crystal & symmetry & system & theory & result \\
\hline
trigonal Ge2BiGaTe5 & No. 156 & under biaxial strain of -1.5% in the (0001) plane & LDA & energy relative to the unstrained structure 3.283 meV atom⁻¹; average in-plane stress (σ_xx + σ_yy)/2 (tensile > 0) -1.268 GPa \\
NiAs-type MoN & - & [0001] axis strained uniaxially by -1.5% & PET-OMAD-S (machine-learned potential) & energy relative to the unstrained structure 3.705 meV atom⁻¹; σ (uniaxial, tension positive) -8.222 GPa \\
trigonal HgCdSSe & No. 156 & [11-20] axis strained uniaxially by -0.75% & LDA & energy relative to the unstrained structure 0.152 meV atom⁻¹; σ (uniaxial, tension positive) -0.259 GPa \\
Cu2Sb-type MnAlGe & P4/nmm & -1% uniaxial strain along [001] & PET-OMat-S (machine-learned potential) & energy relative to the unstrained structure 0.969 meV atom⁻¹; σ (uniaxial, tension positive) -2.119 GPa \\
rhombohedral Tl8C4Te2SeS & No. 160 & under biaxial strain of +2% in the (11-20) plane & r2SCAN & energy relative to the unstrained structure 4.551 meV atom⁻¹; average in-plane stress (σ_xx + σ_yy)/2 (tensile > 0) 1.454 GPa \\
MoSeTe & - & nanosheet, +1.2% in-plane biaxial strain & r2SCAN & energy relative to the unstrained structure 3.701 meV atom⁻¹; mean normal membrane stress (tension positive) 1.434 N/m \\
rhombohedral GaInAsSb & No. 160 & under biaxial strain of +1.5% in the (0001) plane & PET-OMAD-S (machine-learned potential) & energy relative to the unstrained structure 3.568 meV atom⁻¹; average in-plane stress (σ_xx + σ_yy)/2 (tensile > 0) 1.290 GPa \\
rutile SnO2 & No. 136 & +1.5% equibiaxial strain in (110), other strain components zero & PET-MAD-S 1.6+D3(BJ) (machine-learned potential) & energy relative to the unstrained structure 9.004 meV atom⁻¹; average in-plane stress (σ_xx + σ_yy)/2 (tensile > 0) 7.805 GPa \\